1. CH3CH2C(C)(O)CHCHC* on Rh(211): rev-vdW-DF2 (remark: this method missed its lab check) formation energy (against CH4(g), H2O(g) and H2(g)) 6.01 eV